Simulation summary

Li2PdAg (Fm-3m) | r²SCAN | heat of formation -0.30 eV/atom
Tl3LaS3 (R-3) | r²SCAN+rVV10 | heat of formation -1.14 eV/atom
Re2LaBaN6 (P4/mmm) | r²SCAN | heat of formation -0.72 eV/atom
Bi4Hf3CsSb (Pmmm) | r²SCAN | heat of formation -0.12 eV/atom
Ti4GeB4N (R-3m) | PBEsol | heat of formation -1.18 eV/atom
Mo2Ta (P4/mmm) | r²SCAN | heat of formation -0.16 eV/atom
ScAgS2 (R-3m) | r²SCAN | heat of formation -1.40 eV/atom
Mn7CuLiTe12 (P-3m1) | r²SCAN | heat of formation -0.47 eV/atom
Al2WO6 (P42/mnm) | r²SCAN+U | heat of formation -2.86 eV/atom
Ga3Mo2Se7 (P-6) | r²SCAN+rVV10 | heat of formation -0.70 eV/atom
Y2SbO8As (P2/c) | r²SCAN | heat of formation -2.58 eV/atom
Bi2AlRh3 (P63/mcm) | r²SCAN | heat of formation -0.17 eV/atom
Ga2Cd3Si2As4S4 (P-4) | r²SCAN | heat of formation -0.52 eV/atom
Pt3Zr3Sc2 (P63/mcm) | PBEsol | heat of formation -0.89 eV/atom
LaGaC3 (P6/mmm) | r²SCAN | heat of formation -0.38 eV/atom
Rb4Sr3BiC4O12SF3 (Pmm2) | rev-vdW-DF2 | heat of formation -2.23 eV/atom
InCa3O4 (Pm-3m) | r²SCAN | heat of formation -2.67 eV/atom
Ca7Si16O39 (R3) | r²SCAN | heat of formation -3.11 eV/atom
Sr4Be2Al6O3(BO3)8 (R32) | PBE0 | heat of formation -2.92 eV/atom
In2TeO6 (P42/mnm) | r²SCAN | heat of formation -1.56 eV/atom
CaBe2Ge2-type Ir2PrSi2 | r²SCAN | heat of formation -1.10 eV/atom
TiHf3Pb4O12 (Pm) | r²SCAN | heat of formation -2.70 eV/atom
SnTiAlLaO6 (R3) | r²SCANh | heat of formation -3.01 eV/atom
VRhO4 (Pc), no spin | r²SCAN+U | heat of formation -1.78 eV/atom
TiTaB2 (Pmc21) | PBEsol | heat of formation -0.91 eV/atom
SeS (P3121) | r²SCAN | heat of formation 0.05 eV/atom
Ni5Ge3 (Cm) | r²SCAN | heat of formation -0.23 eV/atom
Zn2SnS4 (I-42m) | r²SCAN | heat of formation -0.73 eV/atom
TaCu2AgTe4 (P-42m) | r²SCAN | heat of formation -0.31 eV/atom
Zr4C3Cl2 (P-3m1) | r²SCAN | heat of formation -1.41 eV/atom
RhSiSe (Pbca) | r²SCAN+rVV10 | heat of formation -0.67 eV/atom
Ni5O4(O2) (R-3m) | r²SCAN | heat of formation -1.02 eV/atom